Within DFT (r2SCAN), Ag2RhLa6C in No. 14 is found to have a volume of 29.2 Å³/atom.
orthorhombic holmium chromite was studied in r²SCAN+U, where its bulk modulus equals 212 GPa.
Within r²SCAN+rVV10, C10H12CoN2O8P2 in No. 2 is found to have a theoretical least direct gap of 1.97 eV.
Within DFT (r2SCAN), IrBa in No. 194 is found to have a formation energy of -0.31 eV/atom.
Within DFT (r2SCAN), LaNiAgGa2 in P4/nmm is found to have a bulk modulus of 94 GPa.
Within hybrid DFT (HSE06), CuK2As in No. 63 is found to have a theoretical band gap of 1.88 eV.
Sn3NaK3Se8 in No. 125 was studied in hybrid DFT (HSE06), where its theoretical least direct gap equals 2.40 eV, its theoretical band gap with spin-orbit coupling equals 2.29 eV and its theoretical least direct gap with spin-orbit coupling equals 2.29 eV. In experiments on Sn3NaK3Se8 (tetragonal), the band gap is 2.2 eV.
LaNi9Ge2 in I41/amd was studied in DFT (r2SCAN), where its reflectance (450 nm) equals 58 %, its reflectance (550 nm) equals 65 %, its reflectance (633 nm) equals 67 % and its reflectance (650 nm) equals 67 %.
Within r²SCAN+U, MnNaF4 in No. 14 is found to have an electron mass (at 19° from c) of 6.1 m_e, an electron mass (along b) of 12 m_e and an electron mass (at 19° from the normal to the bc plane) of 17 m_e.
In2CeRbI6 in No. 146 was studied in hybrid DFT (HSE06), where its theoretical band gap equals 2.97 eV.
Within DFT (r2SCAN), Co2Fe2Ge in No. 166 (remark: metallic, and in good metals electrons carry most of the heat) is found to have a bulk over shear modulus of 2.07, a longitudinal sound speed of 5.92 km/s, a transverse sound speed of 3.21 km/s, a mean sound speed of 3.58 km/s, a Debye temperature of 470 K and a minimum lattice thermal conductivity of 1.3 W/(m K).
Within DFT (r2SCAN), CaYAu2Ga4 in Amm2 (remark: metallic, and in good metals electrons carry most of the heat) is found to have an electronic thermal conductivity by Wiedemann Franz at 300 K of 31 W/(m K), a bulk over shear modulus of 1.66, a longitudinal sound speed of 4.31 km/s, a transverse sound speed of 2.49 km/s, a mean sound speed of 2.76 km/s, a Debye temperature of 307 K and a minimum lattice thermal conductivity of 0.72 W/(m K).
Within DFT (r2SCAN), Ta6Nb5Pt in Immm is found to have an interband ε2 (0.5 eV) of 100, an interband ε2 (0.75 eV) of 57, an interband ε2 (1 eV) of 42, an interband ε2 (1.25 eV) of 37, an interband ε2 (1.5 eV) of 29 and an interband ε2 (2 eV) of 21.
Within DFT (r2SCAN), CaPd2In in P63/mmc is found to have a field gradient Vzz (Ca) of -2.27 ×10²¹ V/m², a field gradient's asymmetry (Ca) of 0.00, a quadrupole coupling size (Ca) of 2.24 MHz, a highest NQR line (Ca) of 0.480 MHz, a field gradient Vzz (Pd) of 0.91 ×10²¹ V/m² and a field gradient's asymmetry (Pd) of 0.00.
Within DFT (r2SCAN), NiMn2Sb6 in No. 162 is found to have a largest spin moment within a sphere of 3.44 μB.
Within DFT (r2SCAN), In2Ga5Al in P-1 is found to have a bulk modulus of 52 GPa.
YCa in No. 164 was studied in DFT (r2SCAN), where its states at the Fermi level equals 0.75 per eV per atom.
Within r²SCAN+rVV10, Ag2KCs2Br7 in No. 139 is found to have a plasma frequency of 2.31 eV, a rms Fermi velocity of 6.12 ×10⁵ m/s, a resistivity times mean free path of 56.8 ×10⁻¹⁶ Ω m², a lowest plasma frequency of 0.23 eV, a highest plasma frequency of 2.83 eV and a resistivity times mean free path along best axis of 38.0 ×10⁻¹⁶ Ω m².
Within DFT (r2SCAN), Ta2CrFe in Cmcm is found to have a reflectance (450 nm) of 56 %, a reflectance (550 nm) of 59 %, a reflectance (633 nm) of 60 % and a reflectance (650 nm) of 59 %.
Cu2CeLaGe2 in No. 164 was studied in DFT (r2SCAN), where its electrons per atom (filled shells, Ce 4f) equals 1.2, its band centre from the Fermi level (filled shells, Ce 4f) equals -0.33 eV, its electrons per atom (filled shells, Cu 3d) equals 9.7, its band centre from the Fermi level (filled shells, Cu 3d) equals -3.33 eV, its electrons per atom (filled shells, Ge 4s) equals 1.4 and its band centre from the Fermi level (filled shells, Ge 4s) equals -8.59 eV.
Within DFT (r2SCAN), Al6AuY2Si4 in No. 166 is found to have a formation energy of -0.44 eV/atom.
PtSeBr2 in No. 2 was studied in hybrid DFT (HSE06), where its theoretical band gap equals 1.81 eV.
Within DFT (r2SCAN), Nb4SnSiC2 in P-6m2 is found to have an absorption of a small sphere in water (400 to 700 nm) of 13 μm²/μm³ and an absorption of a small sphere in water (700 to 1350 nm) of 5.3 μm²/μm³.
Ni10ScLa in No. 47 was studied in DFT (r2SCAN), where its plasma frequency equals 3.71 eV, its rms Fermi velocity equals 3.12 ×10⁵ m/s, its resistivity times mean free path equals 12.9 ×10⁻¹⁶ Ω m², its lowest plasma frequency equals 3.44 eV, its highest plasma frequency equals 4.10 eV and its resistivity times mean free path along best axis equals 10.4 ×10⁻¹⁶ Ω m².
AlRhNiY2 in No. 44 was studied in DFT (r2SCAN), where its plasma frequency equals 4.11 eV, its rms Fermi velocity equals 4.02 ×10⁵ m/s, its resistivity times mean free path equals 12.8 ×10⁻¹⁶ Ω m², its lowest plasma frequency equals 2.75 eV, its highest plasma frequency equals 5.36 eV and its resistivity times mean free path along best axis equals 9.17 ×10⁻¹⁶ Ω m².
Within DFT (r2SCAN), Mg3Pt4Ge4 in Immm is found to have a mean Bader basin volume (Mg) of 6.2 Å³, a mean Bader basin volume (Pt) of 26.9 Å³ and a mean Bader basin volume (Ge) of 16.0 Å³.
Within DFT (r2SCAN), Sn4ZnIr3Sr2 in No. 115 is found to have a states at the Fermi level per eV per atom of its element (Sr 4d) of 0.53, a states at the Fermi level per eV per atom of its element (Ir 5d) of 0.77, a states at the Fermi level per eV per atom of its element (Zn 3d) of 0.013, a states at the Fermi level per eV per atom of its element (Sn 5s) of 0.044 and a states at the Fermi level per eV per atom of its element (Sn 5p) of 0.50.
Within DFT (r2SCAN), Ra2TcF8 in C2/m is found to have an electrons per atom (filled shells, Tc 4d) of 4.5, a band centre from the valence band top (filled shells, Tc 4d) of -3.25 eV, an electrons per atom (filled shells, F 2p) of 5.7 and a band centre from the valence band top (filled shells, F 2p) of -3.54 eV.
Within r²SCAN+rVV10, C10H10O5Pb in No. 2 is found to have an elastic constant (C24) of -0.7 GPa, an elastic constant (C25) of -1.0 GPa, an elastic constant (C26) of -5.7 GPa, an elastic constant (C34) of -4.2 GPa, an elastic constant (C35) of -0.7 GPa and an elastic constant (C36) of 1.2 GPa.
TiTlLiF6 in No. 149 was studied in DFT (r2SCAN), where its hole mass (in the ab plane) equals 2.5 m_e and its hole mass (along c) equals 0.84 m_e.
Ca2MnCu3Ge4 in P-4m2 was studied in DFT (r2SCAN), where its electrons per atom (filled shells, Mn 3d) equals 5.6, its band centre from the Fermi level (filled shells, Mn 3d) equals -2.86 eV, its electrons per atom (filled shells, Cu 3d) equals 9.7, its band centre from the Fermi level (filled shells, Cu 3d) equals -3.38 eV, its electrons per atom (filled shells, Ge 4s) equals 1.6 and its band centre from the Fermi level (filled shells, Ge 4s) equals -8.56 eV.
SnP4O12 in C2/c was studied in DFT (r2SCAN), where its mean Bader charge (Sn) equals 2.79 e, its mean Bader charge (P) equals 3.89 e and its mean Bader charge (O) equals -1.53 e.